AlN (aluminum nitride), Hg(Al), charge +1, spin 1, about Cs symmetry, nucleus: Al with 4 N at 1.88 to 1.90 Å, 1.9 Å from the atom with the most spin, mean of 2 alike by hybrid DFT (HSE06) → ²⁷Al quadrupolar coupling constant 4.82 MHz, asymmetry of the EFG tensor 0.03, local spin population from Voronoi analysis -0.002 electrons, l = 0 projected spin population in the atom's PAW sphere -0.002 electrons, site-projected net spin of p character (PAW sphere) -0.004 electrons, d contribution to the site's PAW-sphere spin magnetisation 0.003 electrons
α-aluminum oxide (space group R-3c, #167), Ge(Al)–F(O) center, charge -1, spin 1/2, about C1 symmetry, nucleus: Al with 6 O at 1.87 to 2.03 Å, 3.03 Å from the atom with the most spin by PBEsol on HSE06 geometries (remark: this charge is never the stable one) → ²⁷Al quadrupolar coupling constant 2.98 MHz, local spin population from Voronoi analysis 0.048 electrons